First-principles data

crystal	case	method	remark	result
Si$_{32}$P$_{4}$O$_{74}$ model of phosphosilicate glass with one phosphorus atom per eight silicon atoms	one CH4 molecule, at one cell's bottleneck, in a ring of 9 Si, 1 P and 10 O atoms, centred 2.23 Å from the nearest atom of the undisturbed glass, closest contact H to O 2.01 Å, at the transition state	r²SCAN+rVV10	the glass is a bond-switching model	7th highest harmonic frequency of the guest (host atoms fixed) 1370 cm^-1; 8th highest harmonic frequency of the guest (host atoms fixed) 1330 cm^-1; 9th highest harmonic frequency of the guest (host atoms fixed) 1330 cm^-1; 10th highest harmonic frequency of the guest (host atoms fixed) 510 cm^-1; 11th highest harmonic frequency of the guest (host atoms fixed) 480 cm^-1; 12th highest harmonic frequency of the guest (host atoms fixed) 390 cm^-1
SiO$_{2}$ (amorphous)	one CO molecule, at one cell's lowest site, centred 3.05 Å from the nearest atom of the undisturbed glass, closest contact C to O 2.99 Å, at rest	r²SCAN+rVV10	a learned potential made the glass	highest harmonic frequency from the guest-only partial Hessian 2160 cm^-1; 2nd highest harmonic frequency of the guest (host atoms fixed) 150 cm^-1; 3rd highest harmonic eigenfrequency of the guest with the glass immobilised 140 cm^-1; 4th highest harmonic frequency of the guest (host atoms fixed) 120 cm^-1; 5th highest harmonic frequency of the guest (host atoms fixed) 70 cm^-1; 6th highest harmonic frequency of the guest (host atoms fixed) 50 cm^-1
amorphous Si2N2O	one H2 molecule, at one cell's lowest site, centred 2.73 Å from the nearest atom of the undisturbed glass, closest contact H to O 2.57 Å, at rest	r²SCAN+rVV10	a learned potential made the glass	highest harmonic frequency from the guest-only partial Hessian 4350 cm^-1; 2nd highest harmonic frequency of the guest (host atoms fixed) 380 cm^-1; 3rd highest harmonic eigenfrequency of the guest with the glass immobilised 330 cm^-1; 4th highest harmonic frequency of the guest (host atoms fixed) 330 cm^-1; 5th highest harmonic frequency of the guest (host atoms fixed) 250 cm^-1; 6th highest harmonic frequency of the guest (host atoms fixed) 170 cm^-1
borophosphosilicate glass with three B and two P to 14 Si (modelled as Si28B6P4O75)	one NO molecule, at one cell's bottleneck, in a ring of 5 Si, 3 B, 2 P and 10 O atoms, centred 1.93 Å from the nearest atom of the undisturbed glass, closest contact N to O 2.33 Å, at the transition state	r²SCAN+rVV10	the glass is a bond-switching model; the search can miss sites where the gas takes an electron or reacts	highest harmonic frequency from the guest-only partial Hessian 1900 cm^-1; 2nd highest harmonic frequency of the guest (host atoms fixed) 310 cm^-1; 3rd highest harmonic eigenfrequency of the guest with the glass immobilised 260 cm^-1; 4th highest harmonic frequency of the guest (host atoms fixed) 160 cm^-1; 5th highest harmonic frequency of the guest (host atoms fixed) 140 cm^-1
carbon-bridged OSG (SiCOH) with bridging CH$_{2}$:O = 1:3 (model Si$_{32}$C$_{16}$O$_{48}$H$_{32}$)	one H2O molecule, at one cell's bottleneck, in a ring of 9 Si, 3 C and 6 O atoms, centred 0.74 Å from the nearest atom of the undisturbed glass, closest contact H to H 1.85 Å, at the transition state	r²SCAN+rVV10	the glass is a bond-switching model	highest harmonic frequency from the guest-only partial Hessian 3830 cm^-1; 2nd highest harmonic frequency of the guest (host atoms fixed) 3680 cm^-1; 3rd highest harmonic eigenfrequency of the guest with the glass immobilised 1590 cm^-1; 4th highest harmonic frequency of the guest (host atoms fixed) 580 cm^-1; 5th highest harmonic frequency of the guest (host atoms fixed) 520 cm^-1; 6th highest harmonic frequency of the guest (host atoms fixed) 240 cm^-1
OSG network (SiCOH) of composition Si$_{22}$C$_{22}$O$_{33}$H$_{66}$ with as many CH3 groups as silicon atoms	one H2 molecule, at one cell's bottleneck, centred 2.13 Å from the nearest atom of the undisturbed glass, closest contact H to H 2.26 Å, at the transition state	r²SCAN+rVV10	the glass is a bond-switching model	highest harmonic frequency from the guest-only partial Hessian 4390 cm^-1; 2nd highest harmonic frequency of the guest (host atoms fixed) 330 cm^-1; 3rd highest harmonic eigenfrequency of the guest with the glass immobilised 320 cm^-1; 4th highest harmonic frequency of the guest (host atoms fixed) 300 cm^-1; 5th highest harmonic frequency of the guest (host atoms fixed) 220 cm^-1
amorphous carbon-doped silicon oxide (SiCOH) with a methyl/Si molar ratio of one third (represented by Si$_{30}$C$_{10}$O$_{55}$H$_{30}$)	one CH4 molecule, at one cell's bottleneck, centred 1.53 Å from the nearest atom of the undisturbed glass, closest contact H to H 2.12 Å, at the transition state	r²SCAN+rVV10	the glass is a bond-switching model; a lower path may be missing	highest harmonic frequency from the guest-only partial Hessian 3230 cm^-1; 2nd highest harmonic frequency of the guest (host atoms fixed) 3170 cm^-1; 3rd highest harmonic eigenfrequency of the guest with the glass immobilised 3150 cm^-1; 4th highest harmonic frequency of the guest (host atoms fixed) 3040 cm^-1; 5th highest harmonic frequency of the guest (host atoms fixed) 1550 cm^-1; 6th highest harmonic frequency of the guest (host atoms fixed) 1550 cm^-1
amorphous GeS2	one Ar atom, at one cell's bottleneck, centred 2.17 Å from the nearest atom of the undisturbed glass, closest contact Ar to S 3.23 Å, at the transition state	r²SCAN+rVV10	a learned potential made the glass; the top is approximate, as no saddle converged	highest harmonic frequency from the guest-only partial Hessian 150 cm^-1; 2nd highest harmonic frequency of the guest (host atoms fixed) 80 cm^-1
amorphous SiBCN (hydrogen content 8 at.%, cell composition Si$_{28}$B$_{24}$N$_{54}$C$_{8}$H$_{10}$)	one Kr atom, at one cell's bottleneck, in a ring of 8 Si, 3 B and 11 N atoms, centred 1.94 Å from the nearest atom of the undisturbed glass, closest contact Kr to H 2.37 Å, at the transition state	r²SCAN+rVV10	the glass is a bond-switching model	highest harmonic frequency from the guest-only partial Hessian 220 cm^-1; 2nd highest harmonic frequency of the guest (host atoms fixed) 110 cm^-1
hydrogenated amorphous SiCN with 39 atomic percent hydrogen (simulated as Si$_{36}$N$_{22}$C$_{28}$H$_{54}$)	one NH3 molecule, at one cell's lowest site, centred 2 Å from the nearest atom of the undisturbed glass, closest contact N to H 1.91 Å, at rest	r²SCAN+rVV10	the glass is a bond-switching model	highest harmonic frequency from the guest-only partial Hessian 3550 cm^-1; 2nd highest harmonic frequency of the guest (host atoms fixed) 3490 cm^-1; 3rd highest harmonic eigenfrequency of the guest with the glass immobilised 3390 cm^-1; 4th highest harmonic frequency of the guest (host atoms fixed) 1660 cm^-1; 5th highest harmonic frequency of the guest (host atoms fixed) 1620 cm^-1; 6th highest harmonic frequency of the guest (host atoms fixed) 1060 cm^-1
amorphous Si4O5N2	one Kr atom, at one cell's bottleneck, in a ring of 6 Si, 1 N and 5 O atoms, centred 1.96 Å from the nearest atom of the undisturbed glass, closest contact Kr to O 2.61 Å, at the transition state	r²SCAN+rVV10	a learned potential made the glass	highest harmonic frequency from the guest-only partial Hessian 230 cm^-1; 2nd highest harmonic frequency of the guest (host atoms fixed) 170 cm^-1
amorphous SiO$_{2}$ containing one OH for every six silicon atoms (simulated as Si$_{36}$O$_{75}$H$_{6}$)	one triplet O2 molecule, at one cell's lowest site, centred 3.2 Å from the nearest atom of the undisturbed glass, closest contact O to O 3.13 Å, at rest	r²SCAN+rVV10	the glass is a bond-switching model; the search can miss sites where the gas takes an electron or reacts	highest harmonic frequency from the guest-only partial Hessian 1630 cm^-1; 2nd highest harmonic frequency of the guest (host atoms fixed) 90 cm^-1; 3rd highest harmonic eigenfrequency of the guest with the glass immobilised 70 cm^-1; 4th highest harmonic frequency of the guest (host atoms fixed) 60 cm^-1; 5th highest harmonic frequency of the guest (host atoms fixed) 40 cm^-1; 6th highest harmonic frequency of the guest (host atoms fixed) 30 cm^-1